Computed values

When CuAu2Zn (space group Fm-3m, cubic) is calculated with DFT (r2SCAN), the hyperbolic bandwidth is 0.00 eV, the C* is 31, the CIELAB L* is 92, the a* (CIE 1976 L*a*b*) is 3, the CIE 1976 colour parameter b* is 31 and the minimum principal-axis plasma energy ħω_p,min is 9.43 eV.

We ran a learned potential, which relaxed it where DFT didn't on CoCuBeSi (space group F-43m, cubic) and found that its average atomic volume at the MLIP-relaxed geometry is 10.16 Å³/atom, its E_form (relaxed and evaluated with an ML potential) is -0.190 eV/atom and its MLIP E_hull (MLIP-relaxed structure) is 136 meV atom⁻¹.